Calculations on MoI4 + N2O → MoOI4 + N2 (O transfer, gas phase) with ωB97M-V//ωB97X-D3(BJ) (remark: this method missed its lab check on activation energies; spin-contaminated) yield an activation enthalpy at 298 K (from separated reactants, singlet path) of 154.0 kJ/mol. With r2SCAN ΔSCF on r2SCAN+rVV10 geometries, we obtain for a surface Ru atom (bonded to H, 6 Al and 4 Ru; 0.1 Å above the adsorbate-free surface's top heavy atom) beside intact adsorbed SiH3(NEt2) on bare RuAl(110) (coverage 1.00 per nm²) (remark: its lab check passed, but had no case like this; at best metastable, as a reacted form is lower) a core-level Ru 3d5/2 binding-energy shift (relative to the substrate's own line) of -0.03 eV, an initial-state part of the Ru 3d5/2 shift (relative to the substrate's own line) of 0.08 eV and a final-state (screening) part of the Ru 3d5/2 shift (relative to the substrate's own line) of -0.11 eV. With r2SCAN+rVV10 with HSE06 band edges + a hydrogenic model with r2SCAN's band mass, we obtain for substitutional S on the P site (S_P) in cubic ordered InAs0.25P0.75 (P-43m) (an ordered alloy) (remark: this method missed its lab check) a transition level above valence band (+1/0) of 1.14 eV and a transition level below conduction band (+1/0) of 0.01 eV. Calculations on substitutional As on the O site (As_O) in monoclinic HfO2 (charge +2, spin 1/2, on the O site with 3 Hf at a mean 2.08 Å, about C1 symmetry, nucleus: Hf with 6 O at 2.02 to 2.29 Å and 1 As at 2.83 Å, 2.83 Å from the atom with the most spin) with HSE06 (remark: this charge is never the stable one) yield a net spin on the atom (in its Voronoi cell) of 0.096 electrons, a net s spin on the atom (in its PAW sphere) of 0.002 electrons, a net p spin on the atom (in its PAW sphere) of 0.005 electrons and a net d spin on the atom (in its PAW sphere) of 0.050 electrons. Calculations on the four-layer ABAB-stacked (hexagonal) inclusion on (111) in cubic BN (F-43m) (both faces together) with HSE06 on r2SCAN geometries (remark: not checked against measurements) yield a fault energy of 436 mJ/m². Calculations on a Zn atom (bonded to 5 O; 3.14 Å from the defect) at an O vacancy holding one H (charge +1; as H on metal; the missing O was bonded to 2 In and 2 Zn; nearest metals Zn at 2.0 Å, In at 2.1 Å, In at 2.4 Å, Zn at 2.6 Å and Zn at 3.1 Å) in a-InGaZnO (In:Ga:Zn = 3:1:1) with r2SCAN (remark: such values missed their lab check; a learned potential made the glass) yield a quadrupole coupling C_Q of ⁶⁷Zn of -28.3 MHz and a field-gradient asymmetry η of 0.28. With r2SCAN ΔSCF on r2SCAN+rVV10 geometries, we obtain for a C atom (in a molecule with no bond to the surface; bonded to 3 H and C) of intact adsorbed BuSH on OH-terminated amorphous SiO2 (4.1 OH nm⁻²) (coverage 0.69 per nm²) (remark: its lab check passed, but had no case like this; one small patch, and a learned potential made the glass; the surface is metastable, as it has a lower form) a core-level C 1s binding energy (from the vacuum level of the adsorbate-free surface, calibrated to one measured line) of 289.52 eV. Calculations on an O atom (bonded to 1 In, 1 Ga and 1 Zn; 2.97 Å from the defect) at an O vacancy holding one H (charge +1; as H on metal; the missing O was bonded to 2 Ga and 1 Zn; nearest metals Ga at 1.7 Å, Zn at 1.8 Å, Ga at 2.8 Å, Zn at 3.4 Å and Ga at 3.7 Å) in low-density a-InGaZnO4 model with ρ = 5.24 g·cm⁻³ with HSE06 on r2SCAN geometries (remark: such values missed their lab check; a learned potential made the glass; the structure isn't a minimum in HSE06; includes a lasting rearrangement of the glass) yield a quadrupole coupling C_Q of ¹⁷O of 6.52 MHz. With r2SCAN+rVV10//rev-vdW-DF2, we obtain for HCOOH(ads) → HCOO(ads) + H(ads) on Mo(110) at a F precoverage of 7.1 nm⁻² (1.12 nm² cell) (remark: the same calculation in rev-vdW-DF2 missed its lab check on clean surfaces' barriers; the layer rearranges into a higher form than its reference, and a lower one may exist; further bonds break past the saddle) an activation barrier from the adsorbed reactant of 0.67 eV, a reverse activation barrier from the separately adsorbed products of 1.58 eV and an energy of the transition state less that on the clean surface, both relative to the gas of 0.10 eV. With transition-state theory with Eckart tunneling on ωB97M-V//ωB97X-D3(BJ), we obtain for the gas-phase protolysis RuCp2 + CH3OH → Ru(CH3O)Cp + CpH (remark: this method missed its lab check on rates) a log10 of the reaction probability per collision (100 °C, high-pressure limit) of -33.3, a log10 of the reaction probability per collision (200 °C, high-pressure limit) of -27.0, a log10 of the reaction probability per collision (300 °C, high-pressure limit) of -23.0 and a log10 of the reaction probability per collision (400 °C, high-pressure limit) of -20.2. With transition-state theory on rev-vdW-DF2//r2SCAN+rVV10, we obtain for the reaction O-H* + acetone → O-(acetone·H)* on amorphous Al2O3 surface with an OH density of 7.2 nm⁻² (1.11 nm² cell, gas at 10 Pa) (remark: this method missed its lab check on sticking probabilities; includes a surface proton's move; one patch of a glass that a learned potential made; the slab has a lower form; with estimated vibrations) a log10 of the rate constant of the reaction from the adsorbed state in s⁻¹ (250 °C) of 1.8. Calculations on the prereaction complex for the ligand exchange InF3(g) + SiH3N(CH3)2(g) → In(N(CH3)2)F2(g) + SiH3F(g) (singlet) with ωB97X-D3(BJ) yield an entropy at 298 K and 1 bar relative to the separated reactants of -163.9 J/(mol K) and a total Hirshfeld charge on the first reactant's atoms of -0.34 e. Calculations on an O atom (bonded to 1 In, 1 Ga and 2 Zn; 3.65 Å from the defect) at an O vacancy holding one H (charge +1; as H on metal; the missing O was bonded to 1 In and 2 Zn; nearest metals Zn at 1.8 Å, Zn at 1.9 Å, In at 2.8 Å, Zn at 2.8 Å and Zn at 3.3 Å) in a-InGaZnO (In:Ga:Zn = 1:1:2) with r2SCAN (remark: not checked against measurements; a learned potential made the glass; without the cell's charged background, about 0.2 eV higher per unit of positive charge; with the core hole its sign may differ) yield an initial-state O 1s binding-energy shift (relative to its element's mean in the defect-free film) of 0.02 eV and an initial-state O 1s binding-energy shift (relative to the same atom without the defect) of -0.06 eV. With r2SCAN+rVV10, we obtain for a free-standing (001) film of 8 cation layers cut from monoclinic (P21/c) ZrO2 (bare) (remark: not checked against measurements) a spacing between cation layers 1 and 2 (counted from the surface, mean of both faces) of 2.657 Å, a spacing between cation layers 2 and 3 (counted from the surface, mean of both faces) of 2.648 Å, a spacing between cation layers 3 and 4 (counted from the surface, mean of both faces) of 2.638 Å and a spacing between cation layers 4 and 5 (counted from the surface, mean of both faces) of 2.635 Å. With r2SCAN, we obtain for an O atom (bonded to 4 Zn; 3.22 Å from the defect) at interstitial H (charge -1; as H on metal; nearest metals Ga at 1.6 Å, Zn at 2.6 Å, Zn at 2.9 Å, Zn at 3.0 Å and Zn at 3.0 Å) in amorphous In-Ga-Zn oxide (In:Ga:Zn = 1:1:4) (remark: such values missed their lab check; a learned potential made the glass; usually not the lowest form at this charge; the sign means little, as η is near 1) a quadrupole coupling C_Q of ¹⁷O of 2.38 MHz and a field-gradient asymmetry η of 0.98. Calculations on the reaction Cl* + H* → HCl(g) (recombinative desorption) at the two atoms of one dimer (Ge-Cl and Ge-H) on otherwise bare Ge(001)-(2×1) strained −3.0% in plane (2.41 nm² cell) with RPBE//r2SCAN+rVV10 (remark: not checked against measurements) yield a reaction energy (to the separated products) of 1.22 eV, a reaction energy (to the adsorbed products, before desorption) of 1.27 eV and a desorption energy of the gaseous product of -0.04 eV. With ωB97M-V/SMD//B3LYP-D4, we obtain for the Si-N bond-breaking reaction in wet etching of silicon nitride (modeled as a Si(NH2)2F-NHSiH3 cluster) by aqueous OH⁻ with N(CH3)4⁺ (3 further explicit waters, etchant at 1 mol/L, its parts already together, associative path) (remark: this method missed its lab check; in ωB97M-V/SMD it lies below a neighboring minimum, so is no barrier from that side) a Gibbs energy of the third transition state relative to the separated reactants (Si-N breaks, 25 °C) of 19.5 kJ/mol. With RPBE//rev-vdW-DF2, we obtain for the elementary step CH2CC(O)CHCCC* + O* → CHCC(O)CHCCC* + OH* on Ir(211) (remark: a much lower path may exist) an activation barrier from the separately adsorbed reactants of 2.70 eV. Calculations on interstitial H in MoP (P-6m2) (most stable site, H next to 3 Mo, H taken from H2 gas) with r2SCAN (remark: not checked against measurements) yield a solution energy (without zero-point energy) of 0.50 eV and a solution energy (with zero-point energy) of 0.57 eV. With ωB97M-V//ωB97X-D3(BJ), we obtain for the gas-phase dissociative electron attachment e⁻ + BFCl2 → BFCl + Cl⁻ (remark: not checked against measurements) a thermochemical threshold energy at 0 K of 1.66 eV. With transition-state theory on r2SCAN+rVV10, we obtain for a single Co adatom on 1 ML pseudomorphic Pt/Ru(0001) (remark: not checked against measurements; the added element's arrangement is assumed) a rate per path of hopping in the easiest direction (25 °C) of 7e+10 s⁻¹. Calculations on the reaction Al(Me-amd)(C2H5)2* → Al(C2H5)2* + Me-amd* on Al-terminated θ-CuAl2(001) (Me-amd: N,N'-dimethylacetamidinate) with rev-vdW-DF2 (remark: this method missed its lab check; a lower path, on which other bonds change too, may exist; DFT didn't follow the whole path) yield an activation barrier from the adsorbed reactant of 1.43 eV and an energy of the transition state relative to the gas-phase reactant of -0.36 eV. With r2SCAN-D4//ωB97X-D3(BJ), we obtain for the gas-phase dissociative electron attachment e⁻ + 2-C5F8 → CF3CF2CCCF2⁻ + F (parent molecule: octafluoro-2-pentyne) (remark: not checked against measurements) a thermochemical threshold energy at 0 K of 2.44 eV. With LAK ΔSCF on r2SCAN geometries, we obtain for an O atom (neighbours Zn at 1.99 Å (which has 4 O), In at 2.05 Å (5 O), In at 2.12 Å (5 O); 3.88 Å from the defect) at an O vacancy holding two H (charge 0; as two H on metals; the missing O was bonded to 1 In and 3 Zn; nearest metals Zn at 2.0 Å, Zn at 2.1 Å, In at 2.4 Å, Zn at 2.6 Å and Zn at 2.6 Å) in amorphous indium zinc oxide with an atomic In:Zn ratio of 1:5 (remark: not checked against measurements; a learned potential made the glass) a core-level O 1s binding-energy shift (relative to its element's mean in the defect-free film) of -0.23 eV.